First-principles data

Formula & Space group & System & observed & Functional & Remark & Result \\
\hline
trigonal Co2Fe & P-3m1 & (0001) surface plane, 6.2 Å thick film & - & PW91 & - & net moment 2.02 μB/atom \\
Cd2Zn4S3Te2Se & Cm & - & - & Stillinger-Weber (force field) & - & volume 24.7 Å³/atom \\
monoclinic C8Si7Sn & Cm & - & - & r2SCAN & - & lattice constant a 21.28 Å; lattice constant b 3.136 Å; lattice constant c 5.441 Å \\
tetragonal AgTi2 & I4/mmm & (001) surface plane, 5.9 Å thick film & - & LDA & - & density of states within about 0.2 eV of the Fermi level 2.096 states/eV per atom \\
Sn2Si2Ge3C & R3m & - & - & PBE & doubtful: the cell and its end members may not have kept one structure & energy of mixing from SnSiGe2 and SnSiC2 in the R3m structure 115.4 meV/atom \\
2H-Se2W & P6_3/mmc & neutral Se vacancy (V_Se), biaxially strained by +0.8% in the (0001) plane, supercell of 24 atoms, selenium-rich & - & PBE+D3(BJ) & - & defect formation energy 3.34 eV \\
β-Ge3N4 & P63/m & (0001) surface, 7.7 Å film & - & HSE06@PBE & - & electron affinity 4.73 eV \\
orthorhombic MoW & Cmmm & (100) surface plane, 11.1 Å thick film & - & vdW-DF-cx & - & density of states within about 0.2 eV of the Fermi level 0.899 states/eV per atom \\
hcp Y & P6_3/mmc & La at a substitutional site (La_Y), site fraction 1/36 & - & PBEsol & - & density of states within about 0.4 eV of the Fermi level 1.644 states/eV per atom \\
orthorhombic Sb2Se3 & Pnma & atomically thin sheet, 2L & bulk Sb2Se3 (orthorhombic, Pnma): smallest direct gap = 1.17 eV (298 K) & PBE+D4 & - & theoretical smallest direct gap 0.898 eV \\
orthorhombic O5Ta2 & Pmmn & F atom occupying an O lattice site (F_O) (site 2 of 3), doped with 10% fluorine & - & PBE & doubtful & net spin moment of the cell 0.096 μB; largest spin moment on one atom 0.025 μB \\
tetragonal HfN4Ti2Zr & I-4m2 & - & - & PBE & - & density of states within about 0.4 eV of the Fermi level 0.418 states/eV per atom \\
rhombohedral GeSn & R-3m & (11-20) surface plane, H-capped slab of thickness 6.4 Å & - & LDA & - & ionization energy 4.79 eV \\
3R-MoS2 & R3m & atomically thin sheet, 4L & - & optB86b-vdW & - & hole mass (harmonic mean over directions) 0.699 m_e \\
hexagonal Na3P & - & (0001) surface plane, 13.2 Å thick film & - & LDA & - & surface energy 0.44 J/m2 \\
orthorhombic CuLi2O2 & Immm & (010) surface plane, 5.5 Å thick film & - & PBEsol & - & density of states within about 0.2 eV of the Fermi level 0.680 states/eV per atom \\
Ta2NbC3 & Immm & (010) surface, 9.0 Å film & - & LDA & - & work function 3.98 eV \\
tetragonal NiW2 & I4/mmm & (110) surface plane, 9.0 Å thick film & - & PBEsol & - & density of states within about 0.2 eV of the Fermi level 1.706 states/eV per atom \\
orthorhombic BaSi2 & Pnma & N atom occupying a Si lattice site (N_Si) (site 3 of 3), site fraction 1/16 & - & PBE & doubtful & net spin moment of the cell 0.124 μB; largest spin moment on one atom 0.005 μB \\
orthorhombic FeNiPd & Imm2 & - & - & MACE-MPA-0 (machine-learned potential) & - & energy of formation -0.04 eV/atom \\
monoclinic Ge9Si7 & Pm & neutral Ge vacancy (V_Ge) (site 5 of 9), germanium-rich, 32 atoms/cell & - & LDA & doubtful: it includes the strain energy of another functional's geometry & defect formation energy 2.43 eV \\
monoclinic ClCu3S3Te & Cm & ε_biaxial = -1.6%, strain plane (10-10) & - & PBE & - & lattice constant a 7.988 Å; lattice constant b 7.319 Å; lattice constant c 5.569 Å \\
HfTi5Cr2N8 & I4/mmm & - & - & vdW-DF2 & not the ground state; doubtful: it includes the strain energy of another functional's geometry & energy of formation -1.55 eV/atom \\
monoclinic Al3SiSnY2 & Cm & - & - & PBEsol & - & density of states within about 0.4 eV of the Fermi level 0.299 states/eV per atom \\
trigonal Al2CuNiPt & P3m1 & - & - & PBE & - & density of states within about 0.2 eV of the Fermi level 0.438 states/eV per atom \\
tetragonal LuN2Y & P4/mmm & (110) surface plane, 4.7 Å thick film & - & LDA & doubtful & theoretical band gap 0.45 eV \\
monoclinic SSe3Sn2 & Cm & atomically thin sheet, 1L nanosheet & - & r2SCAN+D3(BJ) & - & cleavage energy 0.29 J/m2 \\
α-PbF2 & Pnma & (010) surface, 7.7 Å film & - & PBEsol & - & surface energy 0.28 J/m2 \\
wurtzite AlAs & P63mc & neutral As interstitial, 36-atom cell, Al-rich & - & PBE & - & defect formation energy 3.81 eV \\
rock-salt SrTe & Fm-3m & I atom occupying a Te lattice site (I_Te), site fraction 1/16 & - & PBEsol & doubtful: it includes the strain energy of another functional's geometry & substitution energy 0.36 eV \\
chalcopyrite InLiSe2 & - & (110) surface plane, 6.3 Å thick film & - & revTPSS & - & ionization energy 5.82 eV \\
triclinic GeSi & P1 & - & - & PBE & - & energy of mixing from Ge and Si in the R-3 structure 29.62 meV/atom \\